{"compound": "LiAl7", "space_group": "P4/mmm", "method": "anisotropic Eliashberg theory in r2SCAN", "superconducting temperature by anisotropic Eliashberg theory in r2SCAN, with any correction for spin-orbit coupling [K]": 0.8}